Computed values

crystal	system	method	remark	result
a free-standing (101) film of 4 cation layers cut from anatase (I41/amd) TiO2	2×1 cell, with 1 H2O taken up on each face per 39 Å² cell	PBEsol on r²SCAN+rVV10 geometries	not checked against measurements; these methods wrongly put other TiO2 phases below rutile	excess energy over bulk rutile (space group P42/mnm) and isolated H2O at 0 K 7.2 meV per cation; E_bulk(parent crystal) − E_bulk(rutile, P42/mnm) -63.4 meV per cation
free-standing (110)-cut membrane of rutile-structured GeO2 (P42/mnm) comprising 4 cationic layers	2×1 cell, with 4 H2O taken up on each face per 36 Å² cell	LDA on r²SCAN+rVV10 geometries	not checked against measurements	excess energy over bulk rutile (space group P42/mnm) and isolated H2O at 0 K -381.7 meV per cation